DFT results

Task: estimate the r²SCAN on r²SCAN+rVV10 geometries result for a freestanding HfO2 membrane with (101) faces and 5 cation layers, derived from the tetragonal P42/nmc polymorph (indexed on a 3.6 × 3.6 × 5.2 Å cell, with 2 H2O taken up on each face per 45 Å² cell) (remark: not checked against measurements; it may have no barrier to the lower form; only metastable).
Answer: energy relative to the bulk monoclinic (P21/c) phase and free H2O at 0 K 217.7 meV per cation

Q: What does LDA on r²SCAN+rVV10 geometries give for a freestanding Hf0.5Zr0.5O2 membrane with (101) faces and 5 cation layers, derived from the tetragonal P42/nmc polymorph (indexed on a 3.6 × 3.6 × 5.2 Å cell, Hf and Zr in alternate planes, with 5 H2O taken up on each face per 45 Å² cell) (remark: not checked against measurements)?
A: The energy relative to the bulk monoclinic (P21/c) phase and free H2O at 0 K is -209.4 meV per cation and the energy of the crystal that it was cut from relative to the bulk monoclinic (P21/c) phase is 84.7 meV per cation.